Calculations on an O atom (bonded to 3 In and 1 Zn; 3.30 Å from the defect) at an O vacancy (charge +2; the missing O was bonded to 3 In and 1 Ga; nearest metals Ga at 1.6 Å, In at 2.1 Å, In at 2.5 Å, In at 2.8 Å and In at 3.3 Å) in a-InGaZnO (In:Ga:Zn = 4:1:1) with LAK on r2SCAN geometries (remark: such values missed their lab check; a learned potential made the glass) yield a ¹⁷O QCC (C_Q) of 1.97 MHz.

With ωB97M-V//ωB97X-D3(BJ), we obtain for gaseous MoH2Cl4 (name: tetrachlorodihydridomolybdenum) (remark: not checked against measurements; unsure, as CCSD(T) disagrees; the neutral has a lower form) an adiabatic electron affinity (rearranged anion) of 4.36 eV.

With r2SCAN+rVV10, we obtain for the reaction O-[C6H15Si]* + Hf(NMe2)4 → O-Hf(NMe2)3* + [C6H15Si]NMe2 (Hf(NMe2)4 = tetrakis(dimethylamido)hafnium) at a full inhibitor layer of butyl(dimethylamino)dimethylsilane (bound by SiMe2(nBu)(NMe2) + H* → SiC6H15* + C2H7N; 2.1 per nm²), less one molecule per cell, on amorphous SiO<sub>2</sub> surface bearing 4.1 OH groups per nm² (1.45 nm² supercell) (remark: not checked against measurements; an unconfirmed saddle; one patch of a glass that a learned potential made; the slab has a lower form) an E<sub>TS</sub> − E(separated reactants) of 0.78 eV and an energy barrier with respect to the adsorbed state of 1.90 eV.

Calculations on NH<sub>3</sub> on free-standing single-layer h-BN (coverage 0.74 × 10¹⁴ cm⁻², molecular state) with r2SCAN+rVV10 yield a net charge of the adsorbed species by Bader partitioning of 0.00 e and a ΔE<sub>vac</sub> on adsorption of -0.21 eV.

With rev-vdW-DF2, we obtain for an ordered monolayer of the sulfonic acid C8H18O3S (R-SO3H → RSO3* + H*, R = octyl, H* on a surface anion) on clean (0001) facet of α-phase Al<sub>2</sub>O<sub>3</sub> (5.11 molecules per square nanometre, with 1 in the computational cell) (remark: this kind of calculation missed its lab check; such changes were mostly too negative) a work function shift relative to the uncoated surface, from the vacuum potential step in the absence of band bending of -2.09 eV.

With r2SCAN with half a core hole, we obtain for an O atom (of a hydroxyl; neighbours Ga at 1.93 Å (which has 5 O), In at 2.12 Å (5 O); H at 0.993 Å; 0.99 Å from the defect) at interstitial H (charge +1; as a hydroxyl; nearest metals Ga at 2.4 Å, In at 2.6 Å, In at 2.6 Å, In at 2.9 Å and In at 3.2 Å) in amorphous In-Ga-O with In:Ga = 1:1 (remark: such values missed their lab check; a learned potential made the glass) an O K-edge NEXAFS onset shift referenced to the same atom without the defect of 1.70 eV and an O K-edge XANES centroid shift (same atom, with defect minus without) of 1.51 eV.

With r2SCAN ΔSCF on r2SCAN+rVV10 geometries, we obtain for a C atom (bonded to H, 2 C and Ni; one of 8 alike) of intact adsorbed NiCp2 on bare NiSi(010), in the setting Pnma, whose b is the shortest axis (coverage 0.89 per nm²) (remark: its lab check passed, but had no case like this; the thin slab distorts; the surface is metastable, as it has a lower form; partly dissociated, with a bond stretched by over 18%; the hole is probably overscreened in this small cell; a charge-transfer final state, so the main line may lie higher) an E<sub>B</sub>(C 1s) (E<sub>F</sub> = 0, calibrated to one experimental line) of 284.65 eV.

Calculations on the aqueous equilibrium [Cd(H2O)7]²⁺ + C3H3N2⁻ ⇌ [Cd(C3H4N2)(OH)(H2O)4]⁺ + 2 H2O (ligand, in any protonation state: imidazole) with ωB97M-V/C-PCM//B3LYP-D4 with no outer waters (remark: the same calculation in ωB97M-V/SMD missed its lab check) yield a log10 K<sub>assoc</sub> at T = 25 °C of 14.7.